Q: What does r2SCAN give for orthorhombic Co3NiIn12 [Amm2, no. 38]?
A: The mean nearest-neighbour (NN) distance of nickel for a coordination number of 9 is 2.700 Å.

Task: estimate the r2SCAN result for orthorhombic CoNiIn6 [Pmn21, no. 31].
Answer: mean nearest-neighbour (NN) distance of nickel for a coordination number of 9 2.703 Å